[PBE0-D3(BJ)] gaseous Si(NMe2)3(Me-amd), Me-amd: N,N'-dimethylacetamidinato: r_min(Si–N), centre to ligand = 1.717 Å, max. Si-N bond length (central atom to ligand) = 3.955 Å, intrinsic atomic orbital charge on the central Si = 1.48 e, q(Si) of the central atom from Bader analysis = 3.15 e
[ωB97X-D3(BJ)] gaseous Si(NMe2)2(OEt)⁻, singlet, anion of: bis(dimethylamido)(ethoxo)silicon: shortest center-to-ligand Si-N distance = 1.799 Å, maximum centre-to-ligand Si–N distance = 1.830 Å, Si–O interatomic distance = 1.753 Å, bond angle ∠(N–Si–N) = 97 degrees, smallest angle subtended at silicon by its nitrogen and oxygen neighbours = 93 degrees, largest N–Si–O bond angle = 103 degrees
[ωB97X-D3(BJ)] gaseous Si(NMe2)3(OiPr)⁺, doublet, cation of: tris(dimethylamino)(isopropoxy)silane: shortest center-to-ligand Si-N distance = 1.676 Å, maximum centre-to-ligand Si–N distance = 1.771 Å, Si–O interatomic distance = 1.610 Å, θ_min(N–Si–N) = 96 degrees, θ_max(N–Si–N) = 112 degrees, smallest angle subtended at silicon by its nitrogen and oxygen neighbours = 104 degrees
[r²SCAN] trisilicon tetranitride (P63/m, no. 176), β-Si3N4-type phase, compressive loading in the [0001] direction, remaining stresses relaxed to zero (remark: past the first instability in r2SCAN): min. Si-N distance at max. stress (neighbors defined at zero strain) = 1.61 Å, max. Si-N interatomic distance at max. stress (zero-strain neighbor list) = 1.75 Å
[ωB97X-D3(BJ)] gaseous Si(NH2)(NMe2)⁺, doublet, cation of: amido(dimethylamido)silicon: shortest center-to-ligand Si-N distance = 1.649 Å, maximum centre-to-ligand Si–N distance = 1.659 Å, bond angle ∠(N–Si–N) = 121 degrees